Crystal & Space group & Functional & Result \\
\hline
Tl2YAcSe4 & P2/m & r2SCAN+rVV10 shifted to the HSE06 gap & refractive index for 589 nm light polarised parallel to the b-axis 2.87; na(589 nm) 2.88; n(589 nm, E ⊥ ab) 2.95 \\
CaLaPTe & R3m & r2SCAN+rVV10 shifted to the HSE06 gap & ordinary refractive index at 589 nm 3.79; refractive index for 589 nm light polarised parallel to the c-axis 3.51 \\